Simulation summary

* SiO2(101) (α-cristobalite, single SiOH: 4.9 nm⁻²), O atom (in C6H18N3O3Sn; bonded to 2 O) of the adsorbed product of the step O-Sn(NMe2)3* + O3 → O-Sn(NMe2)2(NMeCH2-OOOH)* (earlier: Sn(NMe2)4 binds at O-H and loses NMe2 as HNMe2), adsorbate coverage of 0.61 per nm²: r2SCAN ΔSCF on r2SCAN+rVV10 geometries (remark: its lab check passed, but had no case like this; the product may have lower forms) initial-state part of the O 1s shift (relative to the substrate's own line) 3.42 eV
* hydroxyl-covered (0001) face of alpha-Al2O3 bearing 15.3 bridged OH groups per square nanometre, surface O atom (bonded to H and Al, and to Mo of the adsorbate; donating an H bond to O; 0.5 Å above the adsorbate-free surface's top heavy atom) beside intact adsorbed MoF6, adsorbate coverage of 0.73 per nm²: r2SCAN ΔSCF on r2SCAN+rVV10 geometries (remark: its lab check passed, but had no case like this; a bond of the surface opens) initial-state part of the O 1s shift (relative to the substrate's own line) 2.49 eV
* hydroxylated MgO(111), with 13.1 bridging OH per nm², surface O atom (bonded to H and 3 Mg, and to O of the adsorbate; donating 2 H bonds to O; 0.2 Å above the adsorbate-free surface's top heavy atom) beside adsorbed atomic O, coverage 1.09 per nm²: r2SCAN ΔSCF on r2SCAN+rVV10 geometries (remark: at best metastable, as a reacted form is lower) initial-state part of the O 1s shift (relative to the substrate's own line) 3.89 eV
* hydroxyl-covered monoclinic HfO2(-111) with OH densities of 2.3 nm⁻² (terminal) and 2.3 nm⁻² (bridging), O atom (bonded to O and 2 Hf of the surface) of adsorbed atomic O, adsorbate coverage of 0.76 per nm²: r2SCAN ΔSCF on r2SCAN+rVV10 geometries (remark: not checked against measurements) initial-state part of the O 1s shift (relative to O bonded to 2 H in gaseous H2O) 1.59 eV
* amorphous InGaZnO4 with 6.9 OH per nm², O atom (bonded to O, and to O of the surface) of intact adsorbed O3, coverage 0.86 per nm²: r2SCAN ΔSCF on r2SCAN+rVV10 geometries (remark: not checked against measurements; one small patch, and a learned potential made the glass; the surface is metastable, as it has a lower form; a bond of the surface opens) initial-state part of the O 1s shift (relative to O bonded to O in gaseous O3) 0.05 eV
* monoclinic HfO2(001)/amorphous SiO2 stack, O atom (bonded to 2 Hf at 2.04 to 2.05 Å and 1 La at 2.29 Å; bonded to the added La; 2.0 Å into the monoclinic HfO2 from the interface) at an O vacancy with 2 La in place of 2 Hf beside it (charge -1; spin moment 1 μB; 0.9 Å into the monoclinic HfO2 from the interface) in a stack: PBEsol ΔSCF on HSE06 geometries (remark: atoms' shifts narrowly missed their lab check; one small model of the interface; includes a wider rearrangement of the stack) initial-state part of the O 1s shift (relative to the mean line inside the monoclinic HfO2 without the defect) -0.69 eV, final-state (screening) part of the O 1s shift (relative to the mean line inside the monoclinic HfO2 without the defect) -0.05 eV
* OH/H-terminated Ge(100)-(2×1) (one of each per dimer, all OH on the same side of the dimer row), O atom (in ClMoO2; bonded to Mo; one of 2 alike) of the adsorbed product of the step O-H* + MoO2Cl2 → O-MoO2Cl* + HCl, adsorbate coverage of 0.78 per nm²: r2SCAN ΔSCF on r2SCAN+rVV10 geometries (remark: not checked against measurements; the product may have lower forms) initial-state part of the O 1s shift (relative to O bonded to Mo in gaseous MoO2Cl2) -1.24 eV
* bare hexagonal La2O3(0001) surface, O atom (in CH3O; bonded to C, and to 3 La of the surface; accepting an H bond from O) of reacted MeOH (split into CH3O (on La) and H (on La and O)), adsorbate coverage of 0.83 per nm²: r2SCAN ΔSCF on r2SCAN+rVV10 geometries (remark: not checked against measurements; other products may be lower) initial-state part of the O 1s shift (relative to O bonded to H and C in gaseous MeOH) -1.20 eV